At the WC level, monoclinic WMoP3Bi (Cm) (remark: doubtful: it includes the strain energy of another functional's geometry) shows a heat of formation of -0.17 eV per atom.

According to PBEsol, trigonal PtNi2 intermetallic (P-3m1) (remark: doubtful: it includes the strain energy of another functional's geometry) has a heat of formation of 0.03 eV per atom.

At the MACE-MPA-0 (machine-learned potential) level, tetragonal lithium lead oxide (Li6PbO5) (I4mm) shows a heat of formation of -1.75 eV per atom.

According to PBE, rhombohedral indium manganese iron oxide (In2MnFeO6) (R3) (remark: not the ground state) has a heat of formation of -1.45 eV per atom.

At the LDA level, hexagonal SbTaBi2F2 (P-6m2) (remark: doubtful: it includes the strain energy of another functional's geometry) shows a heat of formation of -0.74 eV per atom.

At the PBEsol level, monoclinic scandium gallium aluminum nitride (ScGaAl2N4) (Cm) shows a heat of formation of -1.27 eV per atom.

According to PBE, BaPr2FeTe5 (I4/mcm) has a heat of formation of -1.38 eV per atom.

At the r2SCAN+rVV10 level, orthorhombic Sn2GeSiTe8 (Pmmm) (remark: doubtful: it includes the strain energy of another functional's geometry) shows a heat of formation of 0.19 eV per atom.